Computed values

crystal & symmetry & case & functional & remark & result \\
\hline
Cl-terminated Si(001)-(2×1) & - & reaction GeH2(g) + Cl* → GeH2Cl* (insertion in a surface bond) at a surface Ge atom next to Ge, 2.36 nm² cell & transition-state theory on ωB97M-V//r2SCAN+rVV10 with a CCSD(T) cluster correction & not checked against measurements; a barrierless path may exist & log10 r (r in s⁻¹ per free site), from the gas phase at 1 Torr and 400 °C 3.0; log10 r (r in s⁻¹ per free site), from the gas phase at 1 Torr and 600 °C 2.7; log10 r (r in s⁻¹ per free site), from the gas phase at 1 Torr and 800 °C 2.6; log10 r (r in s⁻¹ per free site), from the gas phase at 1 Torr and 1000 °C 2.5; lg(k/s⁻¹), adsorbed state → TS, at 400 °C 11.5; lg(k/s⁻¹), adsorbed state → TS, at 600 °C 11.7 \\
greenockite (cadmium(II) sulfide) & - & Ru in an interstitial position & r2SCAN+rVV10 & - & distance between Ru and its nearest neighbor S in the +3 charge state 2.49 Å; distance between Ru and its nearest neighbor S in the +2 charge state 2.55 Å; distance between Ru and its nearest neighbor S in the +1 charge state 2.32 Å; distance between Ru and its nearest neighbor S in the 0 charge state 2.41 Å \\
tetragonal BaCu$_8$As$_4$ & I4/m, no. 87 & r2SCAN structure & r2SCAN with spin–orbit coupling + Boltzmann transport with a constant relaxation time & the same calculation in r2SCAN missed its lab check on Hall coefficients for a constant mean free path; so anisotropic that a polycrystal's value can lie far from the mean & ordinary R$_H$ at 295 K (H ∥ a, low-field limit, negative if electron-like) 4.67 ×10⁻¹⁰ m³/C; low-field ordinary Hall coefficient R$_H$ at 295 K for B ∥ c 12.2 ×10⁻¹⁰ m³/C; ordinary R$_H$ at 295 K (low-field limit, directional average, negative if electron-like) 7.17 ×10⁻¹⁰ m³/C \\
rutile TiO$_2$/HfO$_2$ (001) superlattice & - & 1 and 1 cation planes in turn, stress-free, space group Cmm2, the ideal rutile cell's axes a ≤ b & PBEsol on r2SCAN+rVV10 geometries & not checked against measurements & mean Z*$_{aa}$(O) -2.85 e; mean Born effective charge Z*$_{bb}$ of O -2.85 e; mean Born effective charge Z*$_{cc}$ of O -3.06 e \\
fluorine-on-oxygen substitutional defect in amorphous indium-gallium-zinc oxide (In:Ga:Zn molar ratio of 3:1:1) & - & at an O site originally bonded to In at 2.06 Å, In at 2.06 Å, In at 2.17 Å & r2SCAN & a learned potential made the glass; not checked against measurements; one site in one model; in a larger cell the conduction band may take its electrons & (+1/-1) charge transition level below the CBM -0.53 eV \\
the reaction CHCHO* → HCO* + CH* on Mo(321) & - & - & r2SCAN+rVV10//rev-vdW-DF2 & not checked against measurements & energy change of the surface reaction, each species adsorbed on its own -0.13 eV \\
the gas-phase dissociative electron attachment e⁻ + SiCl(OMe) → SiCl⁻ + OCH3 & - & - & CCSD(T)//ωB97X-D3(BJ) & not checked against measurements & thermochemical threshold E$_{th}$(0 K) 3.61 eV \\
InGaZnO$_4$ in a low-density amorphous state at 5.24 g/cm³ & - & O atom (bonded to 2 In and 1 Ga; 3.99 Å from the defect) at interstitial H (charge -1; as H on metal; nearest metals In at 1.8 Å, Zn at 2.7 Å, Zn at 2.7 Å, Ga at 2.9 Å and Ga at 3.3 Å) & r2SCAN & not checked against measurements; a learned potential made the glass; usually not the lowest form at this charge; without the cell's charged background, about 0.2 eV higher per unit of positive charge; with the core hole its sign may differ & O 1s binding energy shift without final-state effects, relative to the O average in the defect-free film -0.36 eV; change in the atom's initial-state O 1s binding energy on introducing the defect 0.01 eV \\
unsupported (011) nanosheet comprising 8 cationic layers of orthorhombic Pca21-HfO$_2$ & - & polar axis c, at -3% biaxial strain, with 1 × (OH⁻ added on the positive face and H⁺ added on the negative face) per 35 Å² cell & r2SCAN+rVV10 & not checked against measurements; it may have no barrier to the lower form; only metastable & average bond length d$_{avg}$ of O coordinated to 2 metal atoms at the surface with positive polarization charge 1.96 Å; average Bader charge on O atoms bonded to 2 cations at the positively polarized surface -1.25 e; average bond length d$_{avg}$ of O coordinated to 3 metal atoms at the surface with positive polarization charge 2.07 Å; average Bader charge on O atoms bonded to 3 cations at the positively polarized surface -1.28 e; mean M–(μ_1-OH) distance on the P+ side 1.95 Å; average QTAIM charge of OH with 1 cation neighbor at the surface with positive polarization charge -0.64 e \\
RuCp2 adsorbed on hydroxylated α-Al2O3(0001), with 15.3 bridging OH per nm² & - & coverage 0.73 per nm², intact & RPA+rSE@PBEsol//r2SCAN+rVV10 & not checked against measurements & ΔE$_{ads}$ (negative means binding) -0.75 eV \\
amorphous indium zinc oxide with an atomic In:Zn ratio of 2:1 & - & In atom (neighbours O at 2.08, 2.08, 2.16 and 2.29 Å; H at 1.81 Å; nearest metal In at 2.99 Å; 1.81 Å from the defect) at an O vacancy holding one H (charge 0; as H on metal; the missing O was bonded to 3 In; nearest metals In at 1.7 Å, Zn at 2.4 Å, In at 2.5 Å, Zn at 2.5 Å and Zn at 3.2 Å) & LAK on r2SCAN geometries & not checked against measurements; a learned potential made the glass; the structure isn't a minimum in HSE06; it may ionize in a larger cell; the isotropic part lacks core polarization; this form is never the stable one in HSE06 & ¹¹⁵In hyperfine tensor average (A$_{xx}$ + A$_{yy}$ + A$_{zz}$)/3 -167 MHz; ¹¹⁵In HFCC (smallest-magnitude principal component) -148 MHz; A$_{mid}$(¹¹⁵In) (hyperfine principal value of intermediate magnitude) -174 MHz; largest-magnitude principal value of the ¹¹⁵In hyperfine tensor -179 MHz \\
an isolated pair of neutral K and Ru atoms & - & lowest electronic state found, head-on collision, by centre-of-mass energy & scalar-relativistic PBE0 & not checked against measurements & r$_{min}$(E = 1 eV) 2.003 Å; r$_{min}$(E = 3 eV) 1.765 Å; r$_{min}$(E = 10 eV) 1.536 Å; r$_{min}$(E = 30 eV) 1.303 Å; r$_{min}$(E = 100 eV) 1.028 Å; r$_{min}$(E = 300 eV) 0.803 Å \\
Rh & Fm-3m & free-standing 1.14 nm thick (100) film, 6 atomic layers, with 6.9 F atoms/nm² adsorbed in an ordered layer on the top face, 300 K, current along [001] & r2SCAN & not checked against measurements & ballistic Landauer conductance per unit width at μ − E$_F$ = -0.2 eV 22.1 G₀/nm; ballistic Landauer conductance per unit width at μ − E$_F$ = -0.1 eV 21.1 G₀/nm; ballistic Landauer conductance per unit width at μ − E$_F$ = +0.1 eV 20.2 G₀/nm; ballistic Landauer conductance per unit width at μ − E$_F$ = +0.2 eV 19.9 G₀/nm \\
reaction Al(Me-amd)Cl* → AlCl* + Me-amd* on Al-terminated RuAl(100) & - & Me-amd: N,N'-dimethylacetamidinate & optB88-vdW//rev-vdW-DF2 & this method puts whole depositions too far uphill & energy change of the surface reaction, each species adsorbed on its own 0.25 eV \\
interstitial O near the a-HfO$_2$/a-SiO$_2$ interface & - & 2.2 Å into the amorphous SiO2 from interface 2, bonded to 1 O + 1 Si at charge 0, bonded to 1 Hf + 1 Si at charge -2, Fermi level at the VBM of amorphous HfO2, against O2 molecules & r2SCAN & one site in one model; includes a wider rearrangement of the stack; not converged with the cell's size; not checked against measurements & formation energy of the defect with charge q = -2 2.15 eV \\
H-terminated Si(100)-(2×1) (one H per dimer atom) & - & etch step (*Si)2(*SiH)SiH + HCl(g) → (*Si)(*SiH)SiHCl + *SiH (HCl breaking the Si-Si back bond; biaxially strained by +2%), 1.23 nm² cell & r2SCAN+rVV10 & its k-points omit Γ, so the gap may be too wide & HOMO level of the slab before the etch step (E$_{vac}$ = 0) -5.44 eV; energy of the lowest unoccupied state of the initial slab, referenced to vacuum -3.79 eV \\
gaseous Cu(C13H17N2)2 (C13H17N2 has SMILES CCN=C(C)C=C([N-]C)c1ccccc1) & - & from the crystal with space group P-1, 2 formula units per primitive cell & r2SCAN on an unrelaxed geometry taken from a crystal & - & energy of the S = 3/2 state relative to the S = 1/2 state 228 kJ/mol \\
gas-phase reaction [BiF3]2 → 2 BiF3 & - & - & CCSD(T)//PBE0-D3(BJ) & not checked against measurements & enthalpy change of dissociation at 298 K 77.6 kJ mol⁻¹ \\
Ta/N co-doped SrTiO$_3$ perovskite (1 Ta replacing Ti and 1 N replacing O per 4 f.u.) & - & lowest arrangement found, stress-free, space group P4, pseudocubic axes a ≤ b ≤ c, single domain at 0 K and fixed strain & r2SCAN+rVV10 with PBEsol's Born charges and ε∞ & this method missed its lab check; the cell is polar, so this may be a frozen ferroelectric's response; omits the quantum motion that keeps real SrTiO3 non-polar & directionally averaged static relative permittivity ε$_r$ 145; a-axis static dielectric constant 173; static dielectric constant along b 173; ε$_c$(0) 88.8 \\
gaseous TaI3 & - & name: tantalum triiodide & PBE0-D3(BJ)//ωB97X-D3(BJ) & not checked against measurements; probably a little low, as the bonds to iodine come out too short & VDE (anion) 2.06 eV \\
CF4 adsorbed on α-quartz SiO2(0001) with 9.7 geminal silanols per nm² & - & coverage 0.70 per nm², intact & HSE06-D3//r2SCAN+rVV10 & the same calculation in r2SCAN+rVV10 missed its lab check & ΔE$_{ads}$ (negative means binding) -0.14 eV \\
amorphous Si3N4 with 4.3 NH2 and 4.3 NH per nm² & - & band of the scissor of NH2 bonded to Si (5 modes per cell), 1.2 nm² cell & r2SCAN+rVV10 & not checked against measurements; one small patch, and a learned potential made the glass & out-of-plane IR intensity per cell 130 km/mol \\
an extra Mo atom in phosphosilicate glass with one P to eight Si & - & charge +2, mean over cells' lowest sites & r2SCAN & this method missed its lab check; the glass is a bond-switching model & NN distance around Mo 2.07 Å \\
free pair of neutral barium and iridium atoms & - & lowest electronic state found, relative to the separate atoms & scalar-relativistic CCSD(T) & not checked against measurements; lacks spin-orbit coupling, which matters here & pair interaction energy at an interatomic distance of 1.2 Å 130.5 eV; pair interaction energy at an interatomic distance of 1.3 Å 80.90 eV; pair interaction energy at an interatomic distance of 1.4 Å 49.45 eV; pair interaction energy at an interatomic distance of 1.5 Å 29.33 eV; pair interaction energy at an interatomic distance of 1.6 Å 16.42 eV; pair interaction energy at an interatomic distance of 1.8 Å 3.084 eV \\
amorphous mixed oxide of indium, gallium and zinc in the atomic proportions 4:2:3 & - & O atom (of a hydroxyl; neighbours Ga at 1.95 Å (which has 4 O), Zn at 2.02 Å (4 O), Zn at 2.25 Å (5 O); H at 0.979 Å; 0.98 Å from the defect) at interstitial H (charge -1; as a hydroxyl; nearest metals Ga at 2.3 Å, Zn at 2.5 Å, Zn at 2.5 Å, Zn at 2.5 Å and Ga at 2.6 Å) & HSE06 on r2SCAN geometries & such values missed their lab check; a learned potential made the glass; it may ionize in a larger cell; metals trap two of the electrons, and in HSE06 such forms are almost never as stable as charge +1; the sign means little, as η is near 1 & ¹⁷O NMR quadrupolar coupling parameter C_Q 4.75 MHz; asymmetry parameter η of the electric field gradient tensor 0.81 \\
amorphous mixed oxide of indium, gallium and zinc in the atomic proportions 1:2:1 & - & O atom (of a hydroxyl; neighbours In at 2.12 Å (which has 6 O), In at 2.31 Å (6 O); H at 0.967 Å; 0.97 Å from the defect) at interstitial H (charge +1; as a hydroxyl; nearest metals In at 2.7 Å, Ga at 2.9 Å, In at 2.9 Å, Ga at 3.2 Å and Ga at 3.3 Å) & r2SCAN & not checked against measurements; a learned potential made the glass; includes a lasting rearrangement of the glass; without the cell's charged background, about 0.2 eV higher per unit of positive charge; with the core hole its sign may differ & O 1s binding energy shift without final-state effects, relative to the O average in the defect-free film 0.24 eV; change in the atom's initial-state O 1s binding energy on introducing the defect 0.61 eV \\
amorphous In-Ga oxide (In:Ga = 3:1) & - & Ga atom (bonded to 4 O; 2.49 Å from the defect) at interstitial H (charge +1; as a hydroxyl; nearest metals Ga at 2.4 Å, In at 2.5 Å, Ga at 2.5 Å, In at 2.5 Å and In at 2.6 Å) & HSE06 on r2SCAN geometries & such values missed their lab check; a learned potential made the glass; the structure isn't a minimum in HSE06; the sign means little, as η is near 1 & ⁷¹Ga quadrupolar coupling constant C_Q 8.1 MHz \\
P substituting on the Mo site at the (211) twin interface in C11b-type MoSi$_2$ & - & one solute atom per 0.85 nm² & r2SCAN & not checked against measurements; the solute relaxes over 1 Å off that site & minimum segregation energy over all sites, relative to a substitutional site in bulk MoSi$_2$ (negative if bound) -2.54 eV \\
wurtzite GaN with Y on 8.33% of the cation sites & - & (0001) film at -1% biaxial strain, one quasi-random Ga44Y4N48 cell, single domain & LDA & not checked against measurements & elastic constant C$_{11}$ 336 GPa; elastic constant C$_{12}$ 151 GPa; elastic constant C$_{13}$ 119 GPa; elastic constant C$_{33}$ 353 GPa; elastic constant C$_{44}$ 82 GPa \\
amorphous mixed oxide of indium, gallium and zinc in the atomic proportions 3:1:2 & - & O atom (neighbours Ga at 1.87 Å (which has 4 O), In at 2.17 Å (5 O), In at 2.21 Å (6 O); 2.96 Å from the defect) at an O vacancy (charge 0; the missing O was bonded to 1 In, 1 Ga and 2 Zn; nearest metals Ga at 1.7 Å, Zn at 1.8 Å, Zn at 1.9 Å, In at 2.6 Å and Ga at 3.3 Å) & r2SCAN ΔSCF & not checked against measurements; a learned potential made the glass & O 1s core-level binding energy shift relative to the O average in the defect-free film 0.21 eV \\
SiH2Cl2 adsorbed on Si-terminated C54-TiSi2(111) & - & - & rev-vdW-DF2 & some starts fell apart, so it may be short-lived & d$_{min}$(Si–Ti), adsorbate Si to surface Ti 2.69 Å; shortest adsorbate-surface Si-Si bond length 2.77 Å; d$_{min}$(H–Ti), adsorbate H to surface Ti 1.81 Å; d$_{min}$(H–Si), adsorbate H to surface Si 1.89 Å; longest Cl-Si bond length in the adsorbate 2.12 Å; longest Si-H bond length in the adsorbate 1.76 Å \\
amorphous mixed oxide of indium, gallium and zinc in the atomic proportions 4:1:1 & - & Ga atom (bonded to 5 O; 3.60 Å from the defect) at interstitial H (charge -1; as H on metal; nearest metals In at 1.8 Å, In at 2.1 Å, Zn at 2.2 Å, Zn at 2.8 Å and Ga at 3.0 Å) & r2SCAN & such values missed their lab check; a learned potential made the glass; the structure isn't a minimum in HSE06; usually not the lowest form at this charge & ⁷¹Ga quadrupolar coupling constant C_Q -11.4 MHz; asymmetry parameter η of the electric field gradient tensor 0.75 \\